formula, case, functional, remark, peak absorption cross section at the oxygen K edge (1st peak out of 2) [Mb], O K-edge XAS peak cross-section (peak 2 of 2) [Mb]
amorphous InGaZnO4, "O atom (of a hydroxyl; neighbours Ga at 1.89 Å (which has 4 O), Zn at 2.03 Å (4 O); H at 0.984 Å; 0.98 Å from the defect) at interstitial H (charge +1; as a hydroxyl; nearest metals Ga at 2.3 Å, Ga at 2.4 Å, Zn at 2.6 Å, Zn at 2.6 Å and Ga at 2.9 Å), 1 eV broadening, energy scale calibrated to ZnO's measured peak", r2SCAN with a full core hole, not checked against measurements; a learned potential made the glass, 1.28, 1.29